HISS run on As vacancy with added F near the interface of Al₂O₃ on GaAs(001) terminated by arsenic, d = 0.7 Å into GaAs, interface 1: upper As-term. GaAs(001)/Al₂O₃ (remark: one site in one model; one charge is only metastable; its depth differs with its charge; the same calculation in HSE06 missed its lab check) finished: thermodynamic charge transition level ε(+2/0) referenced to the GaAs valence band maximum = -0.02 eV, thermodynamic charge transition level ε(+1/0) referenced to the GaAs valence band maximum = -0.82 eV